## Cd2Zn2S3Se (space group R3m)
r2SCAN results
lattice constant a: 4.003 Å
unit-cell parameter c: 80.03 Å

## AlSiP (space group P3m1), Ga_Al (next to 3 P and 1 Si), substitution level 1/18
r2SCAN+D4 results
energy of substitution: 0.3 eV

## LaInZnTe3 (space group P21/m)
r2SCAN results
hole conductivity effective mass (directional harmonic mean): 0.470 m₀
isotropic shear modulus μ (Hill approximation): 13.00 GPa
E_Hill: 31.92 GPa
Poisson's ratio (Hill): 0.228
longitudinal sound velocity v_l (polycrystalline): 2.611 km s⁻¹
shear sound speed (polycrystalline): 1.550 km s⁻¹

## V (space group Im-3m), Sc substituting for V, 1 in 32
BEEF-vdW results
D(E) averaged from about 0.4 eV below to about 0.4 eV above E_F: 1.679 states/eV per atom

## α-tungsten monocarbide, Se_C, substitution level 1/18
PET-MAD-S 1.6 (machine-learned potential) results
energy of substitution: 4.2 eV

## HfTaAl4 (space group F-43m), Al_Hf^{0}, 48-site supercell
PBEsol results
D(E) averaged from about 0.4 eV below to about 0.4 eV above E_F: 0.439 states/eV per atom

## In3GaTe3S (space group Cm), S_In^{0} (4-fold site), 32-atom supercell, referenced to the pure elements
r2SCAN results
defect formation enthalpy ΔH_f: 2.4 eV

## ordered Sn0.3125Ge0.3125Si0.375 (space group P3m1), V_Ge^{0} (site 3 of 5), 48-site supercell
r2SCAN results
mean radial shift ⟨Δr⟩ of the defect's first neighbours (negative if inward): -0.529 Å
maximum displacement of a host atom from its unrelaxed position: 2.057 Å

## RbLiO (space group Pnma), Se_O, substitution level 1/8
r2SCAN results
calculated largest gap near E_F: 2.732 eV
calculated E_gap (HOMO-LUMO): 2.732 eV

## Au3Zn (space group P-6m2), Ga substituting for Zn, 1 in 9
HSE06 results
remark: doubtful: it includes the strain energy of another functional's geometry
energy of substitution: -0.1 eV

## antiperovskite Sr3SnO, P_O, substitution level 1/7
r2SCAN results
calculated E_gap (HOMO-LUMO): 0.000 eV

## LuFe4Ge2 (space group P42/mnm), (100) surface, 10.5 Å film
HSE12 results
remark: doubtful: it includes the strain energy of another functional's geometry
surface energy per unit area: 1.8 J m⁻²

## potassium nitrite (space group P21/c), (001) slab, 16.8 Å thick layer
HSE06 results
calculated E_g (direct): 4.614 eV

## Hf2SnGeO8 (space group Pmmm), N_O (next to 1 Hf and 2 Sn), substitution level 1/24
r2SCAN+rVV10 results
total magnetic moment per cell: 1 Bohr magnetons
largest local magnetic moment (spin contribution): 0.741 Bohr magnetons

## HfTi4Se8Te2 (space group P-3m1), Al substituting for Ti (site 1 of 2), 1 in 12
r2SCAN+D3(BJ) results
D(E) averaged from about 0.4 eV below to about 0.4 eV above E_F: 0.324 states/eV per atom

## NiPtCu12 (space group P-1)
HSE06 results
cell volume per atom: 12 Å3/atom

## LaYCu2 (space group P4/mmm), V_Y^{0}, 32-site supercell
PBEsol results
D(E) averaged from about 0.4 eV below to about 0.4 eV above E_F: 0.882 states/eV per atom

## hP12-tungsten diboride (space group P63/mmc)
LDA results
D(E) averaged from about 0.4 eV below to about 0.4 eV above E_F: 0.266 states/eV per atom

## Zr2S (space group P-3m1)
PBEsol results
cell volume per atom: 20 Å3/atom

## Sn5HgSe6 (space group C2/m), (010) surface, 12.5 Å film
PBEsol results
CBM depth below vacuum: 4.0 eV

## ScCoP (space group Pnma), (010) surface, 3.7 Å film
PBEsol results
VBM depth below vacuum: 3.5 eV

## Lu2CCl2 (space group R-3m), free-standing 2D crystal, 2-layer
r2SCAN results
electron band mass: 0.34 m₀

## PdNi3 (space group C2/m), (010) slab, 5.2 Å thick layer
PBEsol results
D(E) averaged from about 0.2 eV below to about 0.2 eV above E_F: 1.885 states/eV per atom
spin polarization near the Fermi level: -84.98 %
largest local magnetic moment (spin contribution): 0.861 Bohr magnetons

## Au5Ag (space group P-6m2), Ga substituting for Au (site 3 of 3), 5% Ga
WC results
remark: doubtful: the k-mesh, or the interpolation on it, may be too coarse
D(E) averaged from about 0.4 eV below to about 0.4 eV above E_F: 0.314 states/eV per atom